First-principles data

## reduced-density amorphous InGaZnO4 (ρ = 5.53 g cm⁻³), Ga atom (neighbours O at 1.82, 1.83, 1.83 and 1.86 Å; nearest metal Zn at 3.08 Å), defect-free, quenched sample 3
HSE06 ΔSCF on r2SCAN geometries results
remark: not checked against measurements; a learned potential made the glass
core-level Ga 2p binding-energy shift (relative to its element's mean in the defect-free film): -0.29 eV